Simulation summary

When Ti2AlCu (space group No. 123) is calculated with GGA-PBE, the mean density of states in a window of roughly ±0.2 eV centred on EF is 0.898 states/eV per atom and the average vF is 2.690 10⁵ m/s.

We ran r²SCAN on HfZrNb2N4 (space group Pmm2) (+1% biaxial strain in the (001) plane) and found that its mean density of states in a window of roughly ±0.2 eV centred on EF is 0.419 states/eV per atom, its strain energy per atom is 4.189 meV atom⁻¹ and its average in-plane stress (σxx + σyy)/2 (tensile > 0) is 6.098 GPa.

We ran PBE+SOC on NaCl-type YSb (P = 6 GPa) and found that its mean density of states in a window of roughly ±0.2 eV centred on EF is 0.157 states/eV per atom and its average vF is 7.651 10⁵ m/s.

We ran r2SCAN+rVV10 on PtNi3Al4 (space group No. 6) and found that its mean density of states in a window of roughly ±0.2 eV centred on EF is 0.337 states/eV per atom.